{"compound": "monoclinic ZrO2, space group P21/c, with Ti substituted on 12.5% of the cation sublattice", "system": "+2% biaxial strain relative to the polar phase's (001) plane, lowest-energy orientation for this phase, one Zr28Ti4O64 SQS cell", "method": "GGA-PBEsol", "remark": "not checked against measurements", "calculated VBM–CBM gap (counting any defect levels) [eV]": 2.99}
{"compound": "W", "space_group": "Im-3m", "system": "under (001)[100] shear, all other stress components relaxed", "method": "r²SCAN", "interatomic distance of the W-W neighbours stretched most by the load at 17.5% strain in shear [Å]": 2.925, "interatomic distance of the W-W neighbours stretched most by the load at 21% strain in shear [Å]": 2.965, "interatomic distance of the W-W neighbours stretched most by the load at 23.7% strain in shear [Å]": 2.997, "interatomic distance of the W-W neighbours stretched most by the load at 24.5% strain in shear [Å]": 3.006, "interatomic distance of the W-W neighbours stretched most by the load at 25.4% strain in shear [Å]": 3.017, "interatomic distance of the W-W neighbours stretched most by the load at 26.2% strain in shear [Å]": 3.029}
{"compound": "PCl3 adsorbed on H-terminated Si(100)-(2×1) with one H per dimer atom", "system": "coverage 0.85 × 10¹⁴ cm⁻², molecular state", "method": "HSE06-D3//r2SCAN+rVV10", "remark": "not checked against measurements; at best metastable, as a reacted form is lower in r2SCAN+rVV10", "adsorption energy E_ads (negative = exothermic) [eV]": -0.47}
{"compound": "half-Heusler MgCuSb", "space_group": "F-43m", "system": "crystal structure from r2SCAN", "method": "LAK + Boltzmann transport with a constant mean free path", "remark": "the same calculation in r2SCAN missed its lab check", "apparent carrier concentration from the magnitude of the mean Hall coefficient at 295 K [×10²² cm⁻³]": 2.04, "Hall-effect mobility at 295 K per nm of carrier mean free path [cm²/Vs]": 0.602}